Q: What does PBEsol give for a thin (101)-oriented layer of Zr2TiZn3 (about 12 Å thick ({310} on the underlying cubic axes), with Mg for the outermost Zn) (remark: doubtful: the cells may be in different spin or electronic states, so their differences needn't come from the stated change)?
A: The mean density of states in a window of roughly ±0.2 eV centred on EF is 0.759 states/eV per atom.